Calculated properties

At the PBE+D4 level, CdMgO2 [P4/mmm] (remark: doubtful: it includes the strain energy of another functional's geometry) shows a mixing energy relative to MgO and CdO in the Fm-3m structure of 139.8 meV per atom.
At the LDA level, CdMg3O4 [Pm-3m] (remark: doubtful: it includes the strain energy of another functional's geometry) shows a mixing energy relative to MgO and CdO in the Fm-3m structure of 124.7 meV per atom.
At the r2SCAN level, Cd3MgO4 [Pm-3m] (remark: doubtful: the cell and its end members may not have kept one structure) shows a mixing energy relative to MgO and CdO in the Fm-3m structure of 106.7 meV per atom.